Calculations on C22H22Cl2CuN2O8S2 [P-1, triclinic] with HSE06 hybrid DFT yield a maximum absolute site-projected moment within Cu spheres of 0.65 Bohr magnetons. With HSE06 hybrid DFT, we obtain for CaVF4 [I41md, tetragonal] a maximum absolute site-projected moment within V spheres of 2.28 Bohr magnetons. With HSE06 hybrid DFT, we obtain for Cu6GaO8 [Fm-3m, cubic] a maximum absolute site-projected moment within Cu spheres of 0.69 Bohr magnetons and a maximum absolute site-projected moment within O spheres of 0.20 Bohr magnetons. With HSE06 hybrid DFT, we obtain for Eu2Cr2O7 [C2/m, monoclinic] a maximum absolute site-projected moment within Eu spheres of 5.94 Bohr magnetons and a maximum absolute site-projected moment within Cr spheres of 1.48 Bohr magnetons. Calculations on NiP2TeO8 [P21/m, monoclinic] with HSE06 hybrid DFT yield a maximum absolute site-projected moment within Ni spheres of 1.73 Bohr magnetons. Calculations on InVCl2F [P4/mmm, tetragonal] with HSE06 hybrid DFT yield a maximum absolute site-projected moment within V spheres of 2.21 Bohr magnetons. Calculations on NaBiMnF6 [P-31c, trigonal] with HSE06 hybrid DFT yield a maximum absolute site-projected moment within Mn spheres of 4.27 Bohr magnetons. Calculations on CaPd3Rh4O12 [Im-3, cubic] with HSE06 hybrid DFT yield a maximum absolute site-projected moment within Rh spheres of 0.39 Bohr magnetons, a maximum absolute site-projected moment within Pd spheres of 0.19 Bohr magnetons and a maximum absolute site-projected moment within O spheres of 0.12 Bohr magnetons. With HSE06 hybrid DFT, we obtain for K4CoMo4O15 [P-1, triclinic] a maximum absolute site-projected moment within Co spheres of 2.63 Bohr magnetons. Calculations on CsV3[BP2O8(OH)2]2·2H2O [C2/m, monoclinic] with HSE06 hybrid DFT yield a maximum absolute site-projected moment within V spheres of 1.57 Bohr magnetons. Calculations on ScHf2TiN4 [P2/m, monoclinic] with HSE06 hybrid DFT yield a maximum absolute site-projected moment within Ti spheres of 0.62 Bohr magnetons. Calculations on Ac2MnN4 [P21/m, monoclinic] with HSE06 hybrid DFT yield a maximum absolute site-projected moment within Mn spheres of 0.88 Bohr magnetons. Calculations on Sr2InHfO6 [P21/c, monoclinic] with HSE06 hybrid DFT yield a maximum absolute site-projected moment within O spheres of 0.23 Bohr magnetons. Calculations on Li3NiIn2O6 [C2/m, monoclinic] with HSE06 hybrid DFT yield a maximum absolute site-projected moment within Ni spheres of 0.89 Bohr magnetons. Calculations on In4SbS8 [Cm] with HSE06 hybrid DFT yield a maximum absolute site-projected moment within S spheres of 0.22 Bohr magnetons and a maximum absolute site-projected moment within Sb spheres of 0.12 Bohr magnetons. Calculations on CuMnCl5 [C2/c] with HSE06 hybrid DFT yield a maximum absolute site-projected moment within Mn spheres of 3.77 Bohr magnetons, a maximum absolute site-projected moment within Cu spheres of 0.65 Bohr magnetons and a maximum absolute site-projected moment within Cl spheres of 0.12 Bohr magnetons. With HSE06 hybrid DFT, we obtain for scandium monoselenide (ScSe) [P63/mmc, hexagonal] a maximum absolute site-projected moment within Sc spheres of 0.35 Bohr magnetons. Calculations on CsAgIrF6 [C2, monoclinic] with HSE06 hybrid DFT yield a maximum absolute site-projected moment within Ir spheres of 0.54 Bohr magnetons. With HSE06 hybrid DFT, we obtain for GaRh3O6 [P2/m, monoclinic] a maximum absolute site-projected moment within Rh spheres of 0.53 Bohr magnetons. With HSE06 hybrid DFT, we obtain for YMnCl6 [C2, monoclinic] a maximum absolute site-projected moment within Mn spheres of 3.74 Bohr magnetons. Calculations on Rb6KO4 [P63mc] with HSE06 hybrid DFT yield a maximum absolute site-projected moment within O spheres of 0.48 Bohr magnetons. With HSE06 hybrid DFT, we obtain for Rb4CuCo2O7 [P-1] a maximum absolute site-projected moment within Co spheres of 2.98 Bohr magnetons, a maximum absolute site-projected moment within Cu spheres of 0.68 Bohr magnetons and a maximum absolute site-projected moment within O spheres of 0.50 Bohr magnetons. With HSE06 hybrid DFT, we obtain for paraelectric hexagonal YMnO3 [P63/mmc] a maximum absolute site-projected moment within Mn spheres of 3.24 Bohr magnetons. Measurements on YMnO3 (hexagonal YMnO3 type, P63cm) find an ordered moment of 3.5 μB (for Mn, neutron diffraction). Calculations on Cd2Fe(PO4)2 [P-1, triclinic] with HSE06 hybrid DFT yield a maximum absolute site-projected moment within Fe spheres of 3.44 Bohr magnetons.